We ran rev-vdW-DF2//r2SCAN+rVV10 on the reaction [C4H9S]* + SiH3(NiPr2) → NiPr2* + [C4H9S]SiH3 (SiH3(NiPr2) = (diisopropylamino)silane) at a full inhibitor layer of butanethiol (bound by BuSH → C4H9S* + ½ H2; 6.1 per nm²), less one molecule per cell, on W(110) (clean surface) (slab cell with a surface area of 1.48 nm²) (remark: not checked against measurements; from a constrained structure, not a true saddle; the reference layer relaxed to a lower form) and found that its ΔE‡ relative to the separated reactants is 2.65 eV and its surface reaction barrier starting from the adsorbed state is 3.12 eV. We ran r2SCAN+rVV10 on the reaction [C9H21NO3Si]H* + Hf(NMe2)4 → [C9H21NO3Si]Hf(NMe2)3* + HNMe2 (Hf(NMe2)4 = tetrakis(dimethylamido)hafnium) at a full inhibitor layer of (3-aminopropyl)triethoxysilane (bound by APTES → SiC9H22NO3* + H*; 1.7 per nm²), less one molecule per cell, on amorphous Si3N4 with surface densities of 4.3 NH2 and 4.3 NH per nm² (slab cell with a surface area of 1.16 nm²) (remark: not checked against measurements; its edge-sharing tetrahedra may be unusually reactive; one patch of a glass that a learned potential made; the slab has a lower form) and found that its ΔE‡ relative to the separated reactants is 0.52 eV, its surface reaction barrier starting from the adsorbed state is 1.60 eV, its adsorbed-product state energy with respect to the isolated reactants is -0.11 eV and its E(separated products) − E(separated reactants) is -0.30 eV.